DFT results

- Ce2AgAuGe2 in P3m1, no. 156: PBEsol+SOC net moment 0.3 μB per atom
- Fr2CuF5 in P4/mmm, no. 123: GGA-PBEsol net moment 0.1 μB per atom
- PbMoF6 in R-3, no. 148: GGA-PBEsol net moment 0.2 μB per atom
- Ta2WMoCo8 in P3m1, no. 156: r²SCAN+rVV10 net moment 1.1 μB per atom
- Co10FeCu in Cm: r²SCAN net moment 1.7 μB per atom
- Mn3Sn2O2 in R-3m, no. 166: SCAN net moment 1.5 μB per atom
- MnTe2 in R-3m, no. 166: LDA (VWN) net moment 1.0 μB per atom
- CoIn4Ni8 in C2/m, no. 12: GGA-PBEsol net moment 0.2 μB per atom
- BaAg2VTeS2Se in P1, no. 1: DFT-LDA net moment 0.1 μB per atom
- CrAl in Cmcm, no. 63: r²SCAN net moment 1.4 μB per atom
- BaMn2F6 in P-31m, no. 162, on the lattice of SrMn2F6: HSE net moment 1.1 μB per atom
- Sb4MnSe8 in R-3m, no. 166: vdW-DF-cx net moment 0.3 μB per atom
- Ti2Co4NiIr in P4/mmm, no. 123, on the lattice of Ti2Co4IrPt: GGA-PBEsol net moment 0.2 μB per atom
- TiTaO4 in P2_1/c, no. 14: GGA-PBEsol net moment 0.2 μB per atom
- Mg4CuO5 in Immm, no. 71: GGA-PBEsol net moment 0.1 μB per atom
- Rb2CoF6 in Fm-3m, no. 225, -1.2% uniaxial strain along [001]: r²SCAN+rVV10 net moment 0.6 μB per atom